Calculated properties

When the step in which adsorbed Al(C2H5)3 and adsorbed ScBr3 react to give adsorbed Al(C2H5)3Br and adsorbed ScBr2 on Al/Sc-terminated Al3Sc(111) is calculated with rev-vdW-DF2 (remark: the saddle is only one stage's, and another may be higher; DFT didn't follow the whole path), the breaking Sc-Br bond distance at the TS is 3.92 Å, the TS Al···Br distance (bond formation) is 2.39 Å, the imaginary frequency of the transition state (magnitude, rigid slab) is 38 1/cm, the Q_ads^TS (Bader, net) is -0.71 e and the ZPE correction to the forward barrier is -0.02 eV.